Simulation summary

Calculations on a neutral vacancy on the selenium sublattice (3-fold site) in rhombohedral Sb2Se2Te (space group #160) ((0001) biaxial strain ε = +3%, 35-atom cell, relative to the pure elements) with PBE+D3 (remark: doubtful) yield a defect formation energy of 1.68 eV. With PET-MAD-S 1.6 (machine-learned potential), we obtain for a neutral vacancy on the tin sublattice in trigonal ordered Ge0.5SiSn0.5C (space group #156) (vs. pure elements, 24 atoms/cell) a defect formation energy of 4.69 eV. With r2SCAN, we obtain for neutral silicon on the germanium site in orthorhombic ordered Ge0.25Si0.75O2 (space group #65) (vs. pure elements, 48 atoms/cell) a defect formation energy of -3.25 eV. With PBE+D3(BJ), we obtain for a neutral oxygen self-interstitial in rutile germanium dioxide (48-atom supercell, Ge-rich conditions) (remark: doubtful: it includes the strain energy of another functional's geometry) a defect formation energy of 6.60 eV. Calculations on neutral copper at an interstitial site in rhombohedral ordered Hg0.5Zn0.5O (space group #160) (vs. pure elements, 28 atoms/cell) with MACE-MPA-0 (machine-learned potential) yield a defect formation energy of 0.50 eV. With MACE-MPA-0 (machine-learned potential), we obtain for a neutral vacancy on the oxygen sublattice (site 4 of 4) in orthorhombic ordered Sn0.5Si0.5HfO4 (space group #44) (vs. pure elements, 24 atoms/cell) a defect formation energy of 4.19 eV. With PBE, we obtain for a neutral carbon self-interstitial in rhombohedral Zr3CN (space group #148) (vs. pure elements, 30 atoms/cell) (remark: doubtful: it includes the strain energy of another functional's geometry) a defect formation energy of -1.46 eV. Calculations on a neutral Ta-on-Hf antisite in HfTaC2 (space group R-3m) (28-atom cell, from the pure elements) with PET-MAD-S 1.6 (machine-learned potential) yield a defect formation energy of 0.92 eV. With SevenNet-l3i5 (machine-learned potential), we obtain for a neutral vacancy on the vanadium sublattice in trigonal Ta2VC3 (tantalum vanadium carbide) (space group #164) (vs. pure elements, 24 atoms/cell) a defect formation energy of 4.72 eV. With PBE, we obtain for a neutral vacancy on the germanium sublattice in orthorhombic HfSnGe2O8 (space group #21) (vs. pure elements, 36 atoms/cell) a defect formation energy of 10.29 eV. With PET-MAD-S 1.6+D3(BJ) (machine-learned potential), we obtain for a neutral F interstitial in Ga7As3Sb4 (space group P1) (28-atom cell, from the pure elements) a defect formation energy of -2.36 eV. Calculations on neutral selenium on the tungsten site in a sheet of WSe2 (tungsten diselenide) (36-atom supercell, W-rich conditions) with PET-OMat-S (machine-learned potential) yield a defect formation energy of 5.05 eV. Calculations on a neutral vacancy on the gallium sublattice (next to 4 As) in monoclinic Ga5N2As3 (space group #8) (vs. pure elements, 30 atoms/cell) with r2SCAN yield a defect formation energy of 2.75 eV. Calculations on a neutral vacancy on the oxygen sublattice (next to 1 Ti) in tetragonal ordered BaZr0.5Ti0.5O3 (space group #99) (vs. pure elements, 30 atoms/cell) with MACE-MPA-0 (machine-learned potential) yield a defect formation energy of 5.03 eV. Calculations on a neutral vacancy on the indium sublattice in cubic indium germanate (vs. pure elements, 44 atoms/cell) with r2SCAN+rVV10 (remark: doubtful: it includes the strain energy of another functional's geometry) yield a defect formation energy of 9.18 eV. With SevenNet-0 (machine-learned potential), we obtain for a neutral vacancy on the magnesium sublattice in orthorhombic MgTa2O6 (magnesium tantalate) (space group #31) (vs. pure elements, 36 atoms/cell) a defect formation energy of 6.80 eV.